Simulation summary

[r2SCAN+SOC] InGa3N2As2 (Pm, monoclinic): density of electronic states g(E) within roughly 0.4 eV on either side of the Fermi level = 0.081 states/eV per atom
[TM] intermetallic YAg2Al2 (Fmmm, orthorhombic): density of electronic states g(E) within roughly 0.4 eV on either side of the Fermi level = 0.495 states/eV per atom
[hybrid DFT (HSE06)] intermetallic Mn2Al (I4/mmm, tetragonal), Re dopant on a Mn site, 1 in 18 (remark: doubtful: the k-mesh, or the interpolation on it, may be too coarse): density of electronic states g(E) within roughly 0.4 eV on either side of the Fermi level = 0.586 states/eV per atom
[BEEF-vdW] yttrium ruthenium nickel silicide Y2RuNi3Si4 (P-4m2, tetragonal), Ag dopant on a Ni site (4-fold site), 1 in 12: density of electronic states g(E) within roughly 0.4 eV on either side of the Fermi level = 0.412 states/eV per atom
[BEEF-vdW] intermetallic TaPtCuZn (F-43m, cubic): density of electronic states g(E) within roughly 0.4 eV on either side of the Fermi level = 0.397 states/eV per atom
[DFT (PBEsol)] In4GeS3 (Pmmn, orthorhombic): density of electronic states g(E) within roughly 0.4 eV on either side of the Fermi level = 0.235 states/eV per atom
[DFT (r2SCAN)] calcium bismuth antimonide Ca8BiSb5 (I-4, tetragonal), Al dopant on a Sb site (site 1 of 2), 1 in 10: density of electronic states g(E) within roughly 0.4 eV on either side of the Fermi level = 0.315 states/eV per atom
[r2SCAN+SOC] cadmium palladium telluride CdPd17Te12 (Amm2, orthorhombic): density of electronic states g(E) within roughly 0.4 eV on either side of the Fermi level = 0.502 states/eV per atom